We ran HSE06 on Cd on In's site in bixbyite In2O3 [Ia-3] (charge 0, spin 1/2, on the In site with 6 O at a mean 2.19 Å, about C2 symmetry, nucleus: In with 6 O at 2.13 to 2.24 Å, 2.24 Å from the atom with the most spin, mean of 2 alike) (remark: the isotropic part lacks core polarization) and found that its smallest-magnitude principal value of the ¹¹⁵In hyperfine tensor is -72.0 MHz, its intermediate-magnitude principal value of the ¹¹⁵In hyperfine tensor is -73.1 MHz and its principal ¹¹⁵In hyperfine coupling constant of largest magnitude is -73.4 MHz.